Simulation summary

Q: What does HSE06-D3(BJ)//r²SCAN+rVV10 give for the etch step (*O)SiF3 + HF(g) → *OH + SiF4(g) (HF breaking the last Si-O back bond, with a neighbouring group of the surface as the proton's relay; once the site has reacted with 2 HF) on α-quartz SiO₂(101̄0) surface with 7.6 vicinal Si-OH groups per nm² (1.31 nm² surface cell) (remark: r2SCAN+rVV10 missed its lab check on barriers; a better way to the gas may need less; a higher saddle may lie on the way; other bonds change too; the saddle covers only a later part of the step)?
A: The overall barrier (largest rise from any state to a later one, desorption included) is 0.77 eV.

Q: What does ωB97M-V/C-PCM//B3LYP-D4 give for the aqueous cleavage of the Si-N bond of Si(NH2)(OH)2-NHSiH3 (a cluster model of silicon nitride) by OH⁻ with N(CH3)4⁺ (3 further explicit waters, etchant at 1 mol/L, its parts already together, an alternative to the lowest path found, associative path) (remark: this method missed its lab check; ωB97M-V's Si-N barriers are far below those from measured etch rates)?
A: The Gibbs energy barrier at 25 °C (largest rise from the reactants or any minimum reached first) is 66.2 kJ/mol.

Q: What does r²SCAN with HSE06 band edges give for gallium-site tin (Sn_Ga) in ordered Ga₀.₈₇₅Al₀.₁₂₅As [F4̄3m] (ordered alloy, 4a site coordinated by 4 As at an average distance of 2.46 Å, under the growth conditions most favorable for this defect, Δμ_Sn = 0 eV and Δμ_Ga = -0.75 eV relative to the elemental phases) (remark: not checked against measurements)?
A: The formation energy with Fermi level at valence band top (charge +1) is -0.49 eV, the formation energy with Fermi level at valence band top (charge -1) is 3.20 eV and the formation energy with Fermi level in mid gap is 0.25 eV.

Q: What does HISS give for hydrogen at an interstitial site paired with silicon-site germanium (Hᵢ–Ge_Si) in 4H-carborundum (Si k-site, spin moment 0 μB at q = +1, 1 μB at q = 0, not the ground-state structure at q = +1 but a metastable one) (remark: one charge is never the lowest (negative U); one vibration describes it poorly; such barriers missed their lab check, and real ones can be far lower)?
A: The classical capture barrier from the configuration-coordinate curves (hole capture at charge 0) is 0.03 eV.

Task: estimate the HISS result for interstitial H near the interface of amorphous HfO2 on monolayer WSe2 (5.3 Å into the amorphous HfO2 from interface 1, bonded to 1 O at charge +1, bonded to 3 Hf at charge -1) (remark: one site in one model; its depth differs with its charge; the same calculation in HSE06 missed its lab check).
Answer: effective correlation energy U (charge 0) -3.57 eV

Task: estimate the r²SCAN+rVV10 result for a tetragonal PbZr₀.₅Ti₀.₅O₃(001) thin film (space group P4mm) with iridium (001) top and bottom electrodes shorted together (17 cation planes thick, ending in PbO, ordered alloy, fcc Ir strained to fit the film, abrupt single-domain model, at the interface that the polarization points toward) (remark: not checked against measurements).
Answer: distance from the film's outermost cations to the electrode's first plane 2.64 Å, buckling of the electrode's first plane 0.09 Å, Bader charge of the nearer half of the electrode -1.43 e/nm², mean Bader charge of the film's outermost O -1.21 e and greatest height of the film's O beyond its outermost cations -0.29 Å

Task: estimate the r²SCAN+rVV10 result for polar Pca2₁ ZrO₂ containing In on 6.25% of cation sites together with compensating O-site vacancies on 1.56% of O sites ((001) film, +2% biaxial strain, Zr₃₀In₂O₆₃ SQS cell, homogeneous polarization switching via the tetragonal phase) (remark: not checked against measurements; the tetragonal structure is no minimum here, so the path may pass by others).
Answer: energy of the reversed state relative to the start, with the dopants left in place 2.1 meV per formula unit and spontaneous polarization (half the charge switched along c) 42.1 μC/cm²

Q: What does r²SCAN+rVV10 give for the etch step *Ta + *OH + HF(g) + NH3(g) → *Ta-F + H2O(g) + NH3(g) (HF turning OH into H2O, with NH3 as the proton's relay) on amorphous Ta₂O₅ with a surface OH density of 4.7 nm⁻² (at a site with one Ta that starts bonded to O at 1.88, O at 1.89, O at 1.90, O at 1.91 and O at 2.05 Å, 1.27 nm² cell) (remark: one patch of a glass that a learned potential made; the saddle covers only a later part of the step; the surface is metastable, as it has a lower form)?
A: The calculated gap of the thin slab with its surface states (at the transition state) is 3.73 eV.

Q: What does r²SCAN+rVV10//rev-vdW-DF2 give for θ-CuAl₂(101), Al/Cu-terminated, covered by an atomic O adlayer (surface cell area 1.41 nm²) (remark: not checked against measurements; the surface itself rearranges; the thin slab's top layer has slid)?
A: The mean formation energy per adsorbate (12.8 per nm², against O2(g)) is -4.50 eV.

Q: What does RPBE on r²SCAN geometries give for cobalt diffusion via vacancies in trinickel silicide [Pm3̄m] (at a Ni lattice site with a paired Ni vacancy, rich limits bounded by the pure elements or by spontaneously forming vacancies, no competing compounds included) (remark: the same calculation in r2SCAN missed its lab check; an upper bound; diffusion in real samples may be far faster)?
A: The activation energy of diffusion with equilibrium vacancies (Ni-rich) is 2.40 eV and the activation energy of diffusion with equilibrium vacancies (Si-rich) is 1.83 eV.

Task: estimate the DFT-LDA result for monoclinic P21/c ZrO₂ co-doped with Si (3.12%) and Sn (3.12%) on the cation sublattice (fully relaxed Zr₃₀SiSnO₆₄ supercell, one special quasi-random structure) (remark: not checked against measurements).
Answer: energy relative to the polar Pca21 phase -30.8 meV per formula unit

Q: What does ωB97M-V//ωB97X-D3(BJ) give for the reactant complex of the gas-phase protolysis Rh(acac)(cod) + (CH3)2NNH2 → Rh(CH3N(CH3)NH)(cod) + Hacac (singlet; Hacac: acetylacetone (enol), acac: acetylacetonate, cod: 1,5-cyclooctadiene) (remark: not checked against measurements)?
A: The enthalpy at 298 K relative to the separated reactants is -26.1 kJ/mol.

Q: What does HSE06 hybrid DFT give for zirconium-site lithium (Li_Zr) in ordered Hf₀.₅Zr₀.₅O₂ [P1̄] (ordered alloy)?
A: The distance from the Li atom to its nearest neighbour, O (charge -3) is 1.92 Å and the displacement of the Li atom from the lattice site (charge -3) is 0.25 Å.

Task: estimate the r2SCAN meta-GGA result for an In atom (bonded to 7 O; 3.36 Å from the defect) at an O vacancy holding two H (charge +2; as one H on metal and a hydroxyl; the missing O was bonded to 1 In and 2 Ga; nearest metals Ga at 1.9 Å, In at 2.2 Å, Ga at 2.5 Å, Ga at 2.8 Å and Ga at 3.6 Å) in amorphous In-Ga oxide (In:Ga = 1:2) (remark: not checked against measurements; a learned potential made the glass; without the cell's charged background, about 0.2 eV higher per unit of positive charge; with the core hole its sign may differ).
Answer: initial-state In 1s binding-energy shift (relative to its element's mean in the defect-free film) 0.45 eV and initial-state In 1s binding-energy shift (relative to the same atom without the defect) 0.47 eV

Task: estimate the HSE06 on r²SCAN geometries result for an O atom (neighbours In at 2.04 Å (which has 4 O), In at 2.11 Å (6 O), In at 2.20 Å (5 O); 2.5 Å from the defect) at interstitial H (charge -1; as H on metal; nearest metals In at 1.8 Å, In at 1.8 Å, In at 3.2 Å, In at 3.5 Å and In at 3.6 Å) in a-In-Zn-O (cation ratio In:Zn = 2:1) (remark: such values missed their lab check; a learned potential made the glass; usually not the lowest form at this charge; includes a lasting rearrangement of the glass).
Answer: quadrupole coupling C_Q of ¹⁷O 5.91 MHz and field-gradient asymmetry η 0.73

Q: What does r²SCAN+rVV10 give for a C dangling bond (backed by three Si, a C adatom over a second-layer C) near the interface of SiO2 on the polar faces of 4H-SiC (0.5 Å into the amorphous SiO2 from interface 1, the Si face, (0001), of 4H-SiC against SiO2, total charge 0, reaction: C• + HF → C-F + H) (remark: one path at one site in one model; an end point may not be fully relaxed; not checked against measurements)?
A: The reaction energy from separated reactants to separated products is 1.14 eV.